When a C atom (bonded to 2 H and 2 C) of intact adsorbed Si(nPr)(OMe)3 on dried non-crystalline SiO₂ with strained, surface-exposed Si and free OH at an areal density of 1.4 nm⁻² (adsorption density 0.69 nm⁻²) is calculated with PBEsol ΔSCF on r²SCAN+rVV10 geometries (remark: not checked against measurements; one small patch, and a learned potential made the glass; the surface is metastable, as it has a lower form), the core-level C 1s binding-energy shift (relative to C bonded to 2 H and 2 C in gaseous Si(nPr)(OMe)3) is 0.65 eV.
We ran r²SCAN on HSE06 geometries on a V_Al center in theta-aluminum(III) oxide [C2/m] (charge -1, spin 1, on the Al site with 4 O at a mean 1.77 Å, about C2h symmetry, nucleus: Al with 4 O at 1.74 to 1.81 Å, 3.36 Å from the atom with the most spin, mean of 4 alike) and found that its quadrupole coupling eQVzz/h of ²⁷Al is 7.36 MHz and its net spin on the atom (in its Voronoi cell) is -0.001 electrons.
We ran DFT (r2SCAN) on an O atom (bonded to 2 Ga and 1 Zn; 3.37 Å from the defect) at an O vacancy holding one H (charge +1; as H on metal; the missing O was bonded to 2 In, 1 Ga and 1 Zn; nearest metals Ga at 2.0 Å, In at 2.0 Å, In at 2.5 Å, Zn at 2.8 Å and Zn at 3.5 Å) in low-density a-InGaZnO₄ model with ρ = 4.75 g·cm⁻³ (remark: such values missed their lab check; a learned potential made the glass; the sign means little, as η is near 1) and found that its quadrupole coupling C_Q of ¹⁷O is 4.94 MHz and its field-gradient asymmetry η is 0.92.
When thermal ALD of RhSi on Si-terminated MnP-type RhSi(011) (axes b < a < c) from RhCp(CO)2, then SiH4, then H2 (doses: 10 Pa for 2 s then 100 Pa for 10 s then 100 Pa for 10 s, with 5 s purges) is calculated with a mean-field microkinetic model on rev-vdW-DF2 (worse than guessing on published processes) (remark: this model missed its lab check; the model has no sink for the precursor's carbon, so any that stays limits growth; self-limited growth), the net Rh growth per cycle (400 °C) is 8.8 atoms/nm² and the net Si growth per cycle (400 °C) is 12 atoms/nm².